Simulation summary

| Formula | Symmetry | Method | Result |
|---|---|---|---|
| Mg3CoAl3Si2 | #189 | r2SCAN | field gradient Vzz (Si) 2.26 ×10²¹ V/m²; field gradient's asymmetry (Si) 0.00 |
| MnNiIr2 | P4/mmm | r2SCAN | elastic constant (C11) 435 GPa; elastic constant (C12) 177 GPa; elastic constant (C13) 207 GPa; elastic constant (C33) 335 GPa; elastic constant (C44) 199 GPa; elastic constant (C66) 170 GPa |
| Sc2CoAl8 | #123 | r2SCAN | states at the Fermi level per eV per atom of its element (Sc 3d) 0.51; states at the Fermi level per eV per atom of its element (Co 3d) 0.58; states at the Fermi level per eV per atom of its element (Al 3p) 0.19 |
| Co2CrGe | P4/mmm | r2SCAN | resistivity times mean free path along worst axis 26.3 ×10⁻¹⁶ Ω m²; spin polarisation of current 96 % |
| Ce2AgBr8 | #12 | r2SCAN+rVV10 | mean Bader charge (Ag) 0.62 e; mean Bader charge (Ce) 2.01 e; mean Bader charge (Br) -0.58 e |
| Zr5GaSb2 | #140 | r2SCAN | plasma frequency 2.80 eV; rms Fermi velocity 3.56 ×10⁵ m/s; resistivity times mean free path 24.2 ×10⁻¹⁶ Ω m²; lowest plasma frequency 1.99 eV; highest plasma frequency 3.94 eV; resistivity times mean free path along best axis 13.5 ×10⁻¹⁶ Ω m² |
| CsCmS2 | #166 | r2SCAN+rVV10 shifted to the HSE06 gap | onset of direct absorption at 1 per μm 3.05 eV; theoretical onset above band gap 0.13 eV; onset of direct absorption at 10 per μm 3.50 eV; direct absorption at 589 nm 0.00 per μm; efficiency of an ideal solar cell 0.5 μm thick by direct absorption 3.9 % |
| CsLiSnCl4 | #11 | r2SCAN+rVV10 | nearest neighbours (Li–Cl) 2.23 Å; nearest neighbours (Sn–Cl) 2.55 Å; nearest neighbours (Cs–Cl) 3.43 Å |
| La2Al2Sn | #63 | r2SCAN | states at Fermi level with spin-orbit coupling 0.43 per eV per atom |
| NbW2Mo | #216 | r2SCAN | colour CIELAB (L*) 79; colour CIELAB (a*) 2; colour CIELAB (b*) 0.00; colour CIELAB (C*) 2 |
| CsCaHfF7 | Cmcm | r2SCAN | theoretical least direct gap 7.62 eV; theoretical band gap with spin-orbit coupling 7.55 eV |
| La3Ru4P4 | #71 | r2SCAN | bulk modulus 138 GPa |
| Sc2NiGe | #11 | r2SCAN | states at the Fermi level per eV per atom of its element (Sc 3d) 0.17; states at the Fermi level per eV per atom of its element (Ni 3d) 0.11; states at the Fermi level per eV per atom of its element (Ge 4s) 0.004; states at the Fermi level per eV per atom of its element (Ge 4p) 0.13 |
| Na6WO6 | #148 | r2SCAN | electron density of states mass 2.4 m_e; effective density of conduction states at 300 K 9.3e+19 per cm³; distance to the next conduction band 0.59 eV; hole mass 17 m_e; hole density of states mass 29 m_e; effective density of valence states at 300 K 3.9e+21 per cm³ |
| AmWO4 | C2/c | r2SCAN+U | volume 13.0 Å³/atom |
| PdIrSbO6 | #163 | r2SCAN | nearest neighbours (Ir–O) 1.97 Å; nearest neighbours (Sb–O) 2.00 Å; nearest neighbours (Pd–O) 2.19 Å |